compound  symmetry  case  functional  remark  result  measured
CsRbCl2  P4/mmm  (110) surface, 13.5 Å film  PET-OMat-S (machine-learned potential)  -  surface energy γ 0.08 J m⁻²  -
Sr2Pb2O3S  Fmm2  neutral S vacancy (V_S), 32-atom cell  rev-vdW-DF2  -  average outward displacement of the defect's nearest neighbors -0.189 Å; max. displacement of host atoms 0.719 Å  -
zinc blende SiGe  -  (110) surface, 7.9 Å film, hydrogen-capped  DFT (r2SCAN)  -  slab thickness between the outermost non-H nuclei 5.829 Å; shortest distance between non-H atoms 2.384 Å  -
Cu2SSe  P3m1  -  PBE+D3(BJ)  -  formation energy per atom -0.13 eV per atom  -
W3Mo2Si10  Fmmm  (001) surface, 11.4 Å film  DFT (PBE)  -  surface energy γ 2.29 J m⁻²  -
ZrHf2CN2  C2  -  DFT (PBE)  -  calculated energy gap 0.00 eV  -
LaIn2ScO6  R3  -  optB88-vdW  -  alloy formation enthalpy from the R3 parent compounds In3ScO6 and La3ScO6 -8.944 meV/atom  -
Mo4S5SeTe2  P3m1  neutral S vacancy (V_S) (site 4 of 5), 36-atom cell, from the pure elements  SevenNet-0+D3(BJ) (machine-learned potential)  -  formation enthalpy 3.36 eV  -
In2Al3As4Sb  R3m  neutral In vacancy (V_In) (next to 3 As and 1 Sb), 30-atom cell, from the pure elements  DFT (PBEsol)  -  formation enthalpy 2.95 eV  -
C  Fd-3m  (111) surface, 8.2 Å film, hydrogen-capped  hybrid DFT (HSE06)  -  calculated minimum direct energy gap 3.538 eV  bulk C (diamond, Fd-3m): smallest direct gap = 7.12 eV (single crystal, 133 K, reflectance)
MgF2  -  (100) film, about 9 Å thick  HSE06@PBE  -  calculated energy gap 8.60 eV  -
RuRh  R-3m  neutral Ru vacancy (V_Ru), 32-atom cell  DFT (PBE)  -  DOS within ~0.4 eV of EF 1.195 states/eV per atom  -
ZrN  P63/mmc  (10-10) surface, 10.9 Å film  optB86b-vdW  doubtful: it includes the strain energy of another functional's geometry  surface energy γ 2.49 J m⁻²  -
α-Ti  P63/mmc  (11-20) surface, 10.3 Å film  DFT (PBEsol)  doubtful  DOS within ~0.2 eV of EF 1.181 states/eV per atom  -
Zr2CN  R-3m  (11-20) surface, 4.9 Å film  DFT (r2SCAN)  -  DOS within ~0.2 eV of EF 0.351 states/eV per atom  -
SnGeSi4O12  C2  -  rigid-ion Morse (force field)  -  average volume per atom 14.1 Å3/atom  -
Al2Ga2SbAs3  Cmm2  -  PET-OMat-S (machine-learned potential)  -  incompressibility 57 GPa  -
Mg17Tl6Al6  C2  neutral Tl vacancy (V_Tl) (next to 1 Al, 9 Mg and 2 Tl), 29-atom cell  DFT (LDA)  -  DOS within ~0.4 eV of EF 0.374 states/eV per atom  -
ZnO  I4/mmm  neutral O vacancy (V_O), under -0.8% of biaxial strain in the (001) plane, 32-atom cell  DFT (r2SCAN)  -  calculated maximum gap around the Fermi energy 1.755 eV; calculated E_gap (HOMO-LUMO) 1.755 eV  undoped ZnO (phase not stated): band gap = 3.44 eV (1.6 K)
NiIr2Si6  Immm  -  r2SCAN+rVV10  doubtful: it includes the strain energy of another functional's geometry  formation energy per atom -0.50 eV per atom  -
NbMoSSe3  P3m1  Br substitutional on Se (Br_Se) (site 1 of 3), 1 in 12  revTPSS  -  DOS within ~0.4 eV of EF 0.384 states/eV per atom  -
SnPtS2Se2  P2/m  -  DFT (r2SCAN)  -  calculated maximum gap around the Fermi energy 0.919 eV; calculated E_gap (HOMO-LUMO) 0.919 eV  -
In  I4/mmm  (001) surface, 11.6 Å film  PBE+rVV10L  -  work function Φ 4.00 eV  In (tetragonal, I4/mmm): work function = 4.12 eV
t-ZrO2  -  (100) surface, 5.4 Å film  DFT (LDA)  doubtful: it includes the strain energy of another functional's geometry  surface energy γ 2.01 J m⁻²  ZrO2 (tetragonal, P42/nmc): mean surface energy = 0.9 J/m² (nanostructure, surface enthalpy, nanocrystalline samples, area from XRD crystallite size, oxide melt solution calorimetry)